[RPBE on rescaled r2SCAN cells] amorphous-phase Ni50Ta50, spin-restricted (remark: not checked against measurements; a learned potential made the glass): ρ = 13.31 g/cc
[r2SCAN+rVV10] erbium-doped tetragonal Hf0.5Zr0.5O2 (space group P42/nmc) with Er on 6.25% of its cation sites and compensating vacancies on 1.56% of its O sites, in-plane cell vectors of the polar phase's (001) plane scaled by 0% biaxial strain, own orientation of lowest energy, one special quasi-random Hf15Zr15Er2O63 cell (remark: the tetragonal cell is distorted, and is tetragonal only on average): ρ = 8.262 g/cc, effective frequency of the polar phonons = 216 cm⁻¹
[r2SCAN+rVV10] monoclinic (P21/c) ZrO2 with Ba on 3.12% of the cation sites and compensating vacancies on 1.56% of the O sites, clamped to the polar phase's (111) plane at +1% biaxial strain, in its own lowest orientation, one quasi-random Zr31BaO63 cell: ρ = 6.098 g/cc, effective frequency of the polar phonons = 334 cm⁻¹
[GGA-PBEsol] osmium monosilicide (space group #221), disorder due to antisite defects, long-range order parameter S = 0.75, with 1 fully ordered and 0 fully disordered (remark: the lattice partly rebuilt itself on relaxing): mass density = 13.7 g/cc, volume dilatation referred to a perfect lattice of as many sites (uncertain by no less than 0.5 percentage points) = 4.1 %
[r2SCAN+rVV10] magnesium-doped wurtzite ZnO (33.3% of cation sites), (0001) film, -2% biaxial strain, one Zn32Mg16O48 SQS: ρ = 4.893 g/cc, effective polar-mode frequency perpendicular to the c-axis = 454 cm⁻¹, effective polar phonon frequency (∥ c) = 437 cm⁻¹
[r2SCAN+rVV10] tetragonal (P42/nmc) ZrO2 with Ti on 12.5% of the cation sites, clamped to the polar phase's (111) plane at +2% biaxial strain, in its own lowest orientation, one quasi-random Zr28Ti4O64 cell (remark: the tetragonal cell is distorted, and is tetragonal only on average): ρ = 5.759 g/cc, effective frequency of the polar phonons = 176 cm⁻¹
[r2SCAN+rVV10] samarium-doped tetragonal ZrO2 (space group P42/nmc) with Sm on 12.5% of its cation sites and compensating vacancies on 3.12% of its O sites, fully relaxed, single Zr28Sm4O62 SQS: ρ = 6.274 g/cc
[r2SCAN+rVV10] Li-Y co-doped wurtzite ZnO with 16.7% Li and 16.7% Y on the cation sites, fully relaxed, single Zn32Li8Y8O48 SQS: ρ = 5.154 g/cc, effective polar-mode frequency perpendicular to the c-axis = 352 cm⁻¹, effective polar phonon frequency (∥ c) = 305 cm⁻¹
[rev-vdW-DF2] solid Fe(C8H18N)2 (C8H18N has SMILES CC(C)(C)[N-]C(C)(C)C), crystalline molecular solid of P212121 symmetry, 4 formula units per primitive unit cell (remark: the crystal's structure is less sure, from a coarse mesh): mass density = 1.140 g/cc, lattice constant along the shortest cell axis = 7.565 Å, middle lattice constant = 11.038 Å, max(a, b, c) = 21.798 Å
[r2SCAN+rVV10] thulium-doped tetragonal ZrO2 (space group P42/nmc) with Tm on 18.8% of its cation sites and compensating vacancies on 4.69% of its O sites, fully relaxed, single Zr26Tm6O61 SQS (remark: nearer to cubic than to tetragonal): ρ = 6.692 g/cc, effective frequency of the polar phonons = 249 cm⁻¹
[r2SCAN+rVV10] ZrO2 (polar orthorhombic Pca2₁) doped with Ca on 3.12% of the cation sublattice and charge-balanced by vacancies on 1.56% of O sites, (001) film, -1% biaxial strain, one Zr31CaO63 SQS: ρ = 5.984 g/cc, effective frequency of the polar phonons = 310 cm⁻¹
[r2SCAN+rVV10] monoclinic (P21/c) Hf0.5Zr0.5O2 with Ca on 6.25% of the cation sites and compensating vacancies on 3.12% of the O sites, stress-free, one quasi-random Hf15Zr15Ca2O62 cell: ρ = 7.593 g/cc, effective frequency of the polar phonons = 343 cm⁻¹
[r2SCAN+rVV10] indium-doped wurtzite AlN (33.3% of cation sites), (0001) film, 0% biaxial strain, one Al32In16N48 SQS: ρ = 4.907 g/cc, effective polar-mode frequency perpendicular to the c-axis = 586 cm⁻¹, effective polar phonon frequency (∥ c) = 548 cm⁻¹
[rev-vdW-DF2] solid Ta(C2H6Te)Cl5 (C2H6Te has SMILES C[Te]C), molecular crystal, space group Cmc21, 2 formula units per primitive cell: mass density = 3.248 g/cc, lattice constant along the shortest cell axis = 8.146 Å, middle lattice constant = 10.796 Å, max(a, b, c) = 11.995 Å, lowest optical phonon frequency at Γ = 13 cm⁻¹
[r2SCAN+rVV10] Mg-Hf co-doped wurtzite GaN with 25% Mg and 25% Hf on the cation sites, fully relaxed, single Ga24Mg12Hf12N48 SQS: ρ = 6.609 g/cc, effective polar-mode frequency perpendicular to the c-axis = 528 cm⁻¹, effective polar phonon frequency (∥ c) = 431 cm⁻¹
[r2SCAN+rVV10] wurtzite GaN with Zn on 12.5% of the cation sites and Ti on 12.5% of the cation sites, stress-free, one quasi-random Ga36Zn6Ti6N48 cell: ρ = 5.806 g/cc, effective polar-mode frequency perpendicular to the c-axis = 535 cm⁻¹, effective polar phonon frequency (∥ c) = 493 cm⁻¹
[r2SCAN+rVV10] Ti-substituted HfO2 (monoclinic, P21/c) with a Ti cation fraction of 6.25%, in-plane cell vectors of the polar phase's (111) plane scaled by -2% biaxial strain, own orientation of lowest energy, one special quasi-random Hf30Ti2O64 cell (remark: the monoclinic phase is strongly distorted): ρ = 9.916 g/cc, effective frequency of the polar phonons = 312 cm⁻¹
[r2SCAN+rVV10] polar orthorhombic (Pca21) Hf0.5Zr0.5O2 with Ce on 12.5% of the cation sites, (001) film at -2% biaxial strain, one quasi-random Hf14Zr14Ce4O64 cell: ρ = 8.277 g/cc, effective frequency of the polar phonons = 307 cm⁻¹
[r2SCAN+rVV10] antimony-doped tetragonal Hf0.5Zr0.5O2 (space group P42/nmc) with Sb on 6.25% of its cation sites and compensating vacancies on 1.56% of its O sites, fully relaxed, single Hf15Zr15Sb2O63 SQS (remark: the tetragonal cell is distorted, and is tetragonal only on average): ρ = 8.142 g/cc, effective frequency of the polar phonons = 232 cm⁻¹
[r2SCAN+rVV10] La-doped m-Hf0.5Zr0.5O2 (P21/c), 6.25 cat% La, with 1.56% compensating O vacancies, in-plane cell vectors of the polar phase's (111) plane scaled by +3% biaxial strain, own orientation of lowest energy, one special quasi-random Hf15Zr15La2O63 cell: ρ = 7.985 g/cc, effective frequency of the polar phonons = 321 cm⁻¹
[r2SCAN+rVV10] Li-Hf co-doped wurtzite AlN with 8.33% Li and 16.7% Hf on the cation sites, fully relaxed, single Al36Hf8Li4N48 SQS: ρ = 4.821 g/cc, effective polar-mode frequency perpendicular to the c-axis = 604 cm⁻¹, effective polar phonon frequency (∥ c) = 521 cm⁻¹
[rev-vdW-DF2] solid Ru(cod)(C7H5F3) (C7H5F3 has SMILES FC(F)(F)c1ccccc1), molecular crystal, space group P212121, 4 formula units per primitive cell: mass density = 1.848 g/cc, lattice constant along the shortest cell axis = 8.174 Å, middle lattice constant = 11.006 Å, max(a, b, c) = 14.196 Å
[GGA-PBEsol] rhodium metal (space group #225), H atoms dispersed at random in the lattice interstices, 2.9 defects per 100 lattice sites: mass density = 12.6 g/cc, volume dilatation referred to a perfect lattice of as many sites (uncertain by no less than 0.5 percentage points) = 0.6 %
[r2SCAN+rVV10] ZrO2 in the monoclinic P21/c phase, Sc substituting on 3.12% of cation sites and F on 1.56% of anion sites, fully relaxed, single Zr31ScO63F SQS: ρ = 5.774 g/cc, effective frequency of the polar phonons = 350 cm⁻¹
[r2SCAN+rVV10] polar orthorhombic (Pca21) Hf0.5Zr0.5O2 with Be on 3.12% of the cation sites and compensating vacancies on 1.56% of the O sites, (111) film at -2% biaxial strain, one quasi-random Zr16Hf15BeO63 cell: ρ = 8.156 g/cc, effective frequency of the polar phonons = 315 cm⁻¹
[GGA-PBEsol] Ti (space group P63/mmc), randomly placed Al atoms on Ti sites, 6.2 per 100 lattice sites: mass density = 4.66 g/cc, volume dilatation referred to a perfect lattice of as many sites (uncertain by no less than 0.5 percentage points) = -0.7 %
[r2SCAN+rVV10] yttrium-doped tetragonal Hf0.5Zr0.5O2 (space group P42/nmc) with Y on 6.25% of its cation sites and compensating vacancies on 1.56% of its O sites, in-plane cell vectors of the polar phase's (111) plane scaled by -1% biaxial strain, own orientation of lowest energy, one special quasi-random Hf15Zr15Y2O63 cell (remark: the tetragonal cell is distorted, and is tetragonal only on average): ρ = 8.122 g/cc, effective frequency of the polar phonons = 246 cm⁻¹
[r2SCAN+rVV10] C-doped polar orthorhombic HfO2 (Pca2₁) with C on 6.25% of cation sites, fully relaxed, single Hf30C2O64 SQS: ρ = 10.025 g/cc, effective frequency of the polar phonons = 319 cm⁻¹
[rev-vdW-DF2] solid Ga(C11H24N3)3 (C11H24N3 has SMILES CCN(CC)C(=NC(C)C)[N-]C(C)C), molecular crystal, space group C2/c, 2 formula units per primitive cell, hypothetical packing copied from the In analogue: mass density = 1.139 g/cc, lattice constant along the unique axis = 12.412 Å
[r2SCAN+rVV10] P42/nmc-phase ZrO2 with 6.25% Ge cation substitution and uncompensated vacancies on 1.56% of the O sites, fully relaxed, single Zr30Ge2O63 SQS: ρ = 6.023 g/cc, effective frequency of the polar phonons = 233 cm⁻¹
[rev-vdW-DF2] solid Al(py)Cl3, molecular solid, space group: P21/c, formula units per primitive cell: 4, packing: hypothetical, from the Ga analog: mass density = 1.602 g/cc, lattice constant along the unique axis = 15.833 Å
[RPBE on rescaled r2SCAN cells] amorphous-phase W2C, spin-restricted (remark: not checked against measurements; a learned potential made the glass): ρ = 16.11 g/cc